Compound & Symmetry & System & Method & Remark & ΔEf [eV atom⁻¹] \\
\hline
ordered In0.5Ga0.5Se & C2/m & 2D sheet, 1 layer & PBE+D3(BJ) & - & -0.34 \\
TiTaC2 & R-3m & - & PET-OMat-S (machine-learned potential) & - & -0.82 \\
TlZn3 & Immm & - & DFT (PBEsol) & - & 0.23 \\
trigonal dititanium carbide & R-3m & - & DFT-LDA & - & -0.74 \\
YSc3AlInN6 & Pmm2 & - & RPBE & doubtful: it includes the strain energy of another functional's geometry & -1.27 \\
InSbSeTe2 & R3m & 2D sheet, 1 layer & PBE+D3(BJ) & - & -0.17 \\
Na5InSe4 & P21/m & - & DFT (PBE) & doubtful: it includes the strain energy of another functional's geometry & -1.00 \\
Al3PAs2 & I-4m2 & - & r2SCAN meta-GGA & doubtful: it includes the strain energy of another functional's geometry & -0.67 \\